{"compound": "monoclinic HfTiNi₂(010) surface", "space_group": "P2₁/m, monoclinic", "system": "9.9 Å film", "method": "MACE-MPA-0 (machine-learned potential)", "surface energy [J/m2]": 1.9}
{"compound": "hexagonal Ir₂B₃(101̄0) surface", "space_group": "P6₃/mmc, hexagonal", "system": "8.0 Å film", "method": "r2SCAN+D3(BJ)-ATM", "surface energy [J/m2]": 2.0}